Computed values

With transition-state theory on HSE06-D3(BJ)//r²SCAN+rVV10, we obtain for the reaction N-H* + AlEt3 → N-AlEt2* + C2H6 (AlEt3 = triethylaluminium) on a-Si3N4 with an areal density of 4.3 per nm² for NH2 and 4.3 per nm² for NH (10 Pa gas pressure, 1.16 nm² cell) (remark: r2SCAN+rVV10 missed its lab check on sticking probabilities; its edge-sharing tetrahedra may be unusually reactive; one patch of a glass that a learned potential made; the slab has a lower form) a log10 of net reaction events per site per second at 150 °C, disregarding competing reactions of 1.0, a log10 of net reaction events per site per second at 250 °C, disregarding competing reactions of 3.1, a log10 of net reaction events per site per second at 350 °C, disregarding competing reactions of 3.9 and a log10 of net reaction events per site per second at 450 °C, disregarding competing reactions of 3.2.
With transition-state theory on rev-vdW-DF2//r²SCAN+rVV10, we obtain for the reaction HfCp(OMe)3 → Hf(C5H5)(OMe)2* + OMe* (HfCp(OMe)3 = (cyclopentadienyl)trimethoxohafnium) at a full inhibitor layer of acetic acid (bound by AcOH → C2H3O2* + ½ H2; 7.6 per nm²) on clean (0001) facet of Ru (10 Pa gas pressure, 1.57 nm² cell) (remark: not checked against measurements; from a constrained structure, not a true saddle; the final products' energy is unknown; the inhibitors move aside, over an unknown barrier; with estimated vibrations) a log10 of net reaction events per site per second at 150 °C, disregarding competing reactions of -53.9, a log10 of net reaction events per site per second at 250 °C, disregarding competing reactions of -44.7 and a log10 of net reaction events per site per second at 350 °C, disregarding competing reactions of -38.4.